Calculated properties

Task: estimate the r²SCAN result for a Nb<sub>2</sub>VSe<sub>4</sub>(0 1 0) slab (C2/m, no. 12) (6.9 Å thick film) (remark: not the ground state).
Answer: electron work function 4.70 eV

Q: What does HSE06 give for the (110) surface of Fe2CoPd3 (P4/mmm) (5.6 Å film) (remark: doubtful: the cells may be in different spin or electronic states, so their differences needn't come from the stated change)?
A: The electron work function is 4.36 eV.